Computed values

Q: What does PBE0-D3(BJ) on r²SCAN+rVV10 geometries give for the reaction Si-O + H2O → Si-OH + H-O of one molecule with one Si-O bond in low-density amorphous SiO2 network (at one 1.63 Å bond picked as typical, with the attacked Si bonded to 4 O, and the leaving O to 2 Si at an angle of 136° to the bond) (remark: the same calculation in r2SCAN+rVV10 missed its lab check on reaction energies; the glass is a bond-switching model)?
A: The reaction energy ΔE referenced to the isolated molecule and the bare glass, negative if favorable is 0.39 eV.

Task: estimate the rev-vdW-DF2//r²SCAN+rVV10 result for the reaction tBuCOOH → C5H9O2* + H* (by C-H scission; tBuCOOH = pivalic acid) on bare Mo(110) (1.12 nm² cell) (remark: not checked against measurements).
Answer: E(adsorbed products) − E(separated reactants), with the surface annealed -1.83 eV

Task: estimate the rev-vdW-DF2 result for CH3C(CH)(CH3)NH2(ads) → CH3C(C)(CH3)NH2(ads) + H(ads) on the Ru(0001) surface (remark: not checked against measurements).
Answer: reaction energy for separately adsorbed reactants and products -0.56 eV

Task: estimate the optB88-vdW//rev-vdW-DF2 result for CH2CHCHCH(ads) → CH2CHCHC(ads) + H(ads) on the Rh(111) surface (remark: not checked against measurements).
Answer: reaction energy for separately adsorbed reactants and products -0.09 eV